scalar-relativistic PBE0 predicts that the Al–V pair (neutral atoms, isolated) (lowest electronic state found, relative to the separated-atom limit) (remark: not checked against measurements) has a potential energy of interaction with the atoms 0.15 Å apart of 10380.6 eV, a potential energy of interaction with the atoms 0.2 Å apart of 5929.6 eV, a potential energy of interaction with the atoms 0.25 Å apart of 3744.8 eV, a potential energy of interaction with the atoms 0.3 Å apart of 2560.7 eV, a potential energy of interaction with the atoms 0.35 Å apart of 1759.6 eV and a potential energy of interaction with the atoms 0.4 Å apart of 1225.7 eV.
r2SCAN + transition-state theory predicts that interstitial H in amorphous Ga-Zn oxide (Ga:Zn = 5:1) (174-atom sample no. 3) (remark: a learned potential made the glass; not checked against measurements) has a kinetic isotope effect for diffusion, D_H/D_D, at 100 °C of 2.3, a kinetic isotope effect for diffusion, D_H/D_D, at 200 °C of 2.1, a kinetic isotope effect for diffusion, D_H/D_D, at 300 °C of 1.9 and a kinetic isotope effect for diffusion, D_H/D_D, at 400 °C of 1.7.
TASK predicts that interstitial H near the interface of pseudomorphic Ge on Si(001) (2.7 Å into the Si from interface 1, bonded to 1 Ge + 1 Si at charge +1, bonded to 1 Si at charge -1) (remark: one site in one model; one charge is only metastable; the same calculation in HSE06 missed its lab check) has a (0/-1) charge transition level above the Ge VBM of -0.54 eV.
optB88-vdW on rev-vdW-DF2 geometries predicts that an ordered monolayer of the alcohol C4H10O (R-OH → RO* + H*, R = butyl, H* on a surface anion) on bare anatase TiO2(101) (5.17 molecules per nm², 2 per cell) (remark: not checked against measurements; protons moved, so the layer isn't quite the equation's product) has a ΔE_rxn per molecule (vs uncoated surface + gas, negative if favourable) of -1.37 eV.
ωB97M-V/SMD//B3LYP-D4 with 12 explicit outer waters and a learned potential's vibrations gives the aqueous conversion of [In(C6H4N3)(H2O)5]²⁺ (octahedral, singlet, ligand bound by 1 ring N) to [In(C6H5N3)(OH)(H2O)4]²⁺ (octahedral, singlet, ligand bound by 1 ring N, protonated at ring N) (balanced by liquid water; ligand, in any protonation state: benzotriazole) (remark: not checked against measurements; unsure by about 10 kJ/mol) a standard free energy change ΔG° at 25 °C of 17.0 kJ mol⁻¹.
PBE0-D3(BJ)//ωB97X-D3(BJ) gives the electron-induced loss of a singly charged bromine cation from gas-phase CBrI3 leaving neutral CI3 and 2 free electrons a thermodynamic threshold energy at 0 K of 13.84 eV.
r2SCAN-D4/SMD//B3LYP-D4 with 12 explicit outer waters predicts that the loss of H⁺ from [Fe(C3H4N2)(H2O)5]²⁺ to form [Fe(C3H4N2)(OH)(H2O)4]⁺ in aqueous solution (ligand, in any protonation state: pyrazole) (remark: the same calculation in ωB97M-V/SMD missed its lab check; the method's mean absolute error on like measurements is 2.6 log units) has an acid dissociation constant (pKa) at 25 °C of 3.6.
DLPNO-CCSD(T)/CBS//B3LYP-D4 plus ωB97M-V/SMD solvation gives the aqueous Si(OH)3-CH2SiH3 + HF2⁻ reaction (Si-C bond broken, SiC or SiCO cluster model) (2 additional explicit H₂O, etchant at 1 mol L⁻¹, associative reaction path) (remark: this method missed its lab check) a Gibbs energy change ΔG for forming the prereaction complex from the separated reactants at 25 °C of 8.4 kJ mol⁻¹, a Gibbs energy of activation Δ‡G for TS1 measured from the isolated reactants (formation of the Si-F bond, 25 °C) of 56.6 kJ mol⁻¹, a ΔG(separated reactants → intermediate adduct) at 25 °C of 33.9 kJ mol⁻¹, a G_rel(TS2) at 25 °C (Si–C bond rupture and H transfer, separated reactants = 0) of 146.2 kJ mol⁻¹ and a ΔG_PC relative to isolated reactants (T = 25 °C) of -85.2 kJ mol⁻¹.
rev-vdW-DF2 predicts that NH2 on Cp-precovered Mo(110) (2.3 Cp/nm²) (surface cell area 1.75 nm²) (remark: this method missed its lab check on clean surfaces; the clean surface's cell may differ in width) has a ΔΔE_ads vs. clean surface (positive = weaker binding) of 0.13 eV.
PBEsol on HSE06 geometries predicts that a complex of interstitial nitrogen and boron substituting for gallium in GaN (charge +2, spin 1/2, about Cs symmetry, nucleus: Ga with 4 N at 1.91 to 2.00 Å, 2.78 Å from the atom with the most spin, mean of 4 alike) (remark: the isotropic part lacks core polarization) has an A_iso(⁶⁹Ga) of 110 MHz and an axial hyperfine coupling constant b of ⁶⁹Ga (with A∥ = a + 2b) of 12.6 MHz.
rev-vdW-DF2//r2SCAN+rVV10 gives tricarbonyl(trimethylenemethane)ruthenium adsorbed on a full inhibitor layer of acetic acid (bound by AcOH + OH* → C2H3O2* + H2O; 5.6 per nm²) on Cu2O(100) with 5.6 bridging OH per nm² (a model of copper's native oxide) (1.43 nm² cell) (remark: not checked against measurements) a ΔE_ads for the molecularly adsorbed state (negative = stable) of -0.37 eV.
ωB97M-V//ωB97X-D3(BJ) gives gaseous Mn(CO)2 (name: dicarbonylmanganese) an E(cation//cation) − E(cation//neutral) of -0.45 eV.